DFT results

formula, symmetry, case, theory, remark, total energy minus that of the P3m1 configuration in which 20% of pairs are unlike [meV/atom]
1T-SnSSe, -, "P3m1 configuration, 50% heteroatomic pairs", PBEsol+D3(BJ), doubtful: it includes the strain energy of another functional's geometry, 2.447
trigonal In₂GaAlP₄, "P3m1, no. 156", "P3m1 configuration, 30% heteroatomic pairs", PBE, -, -0.553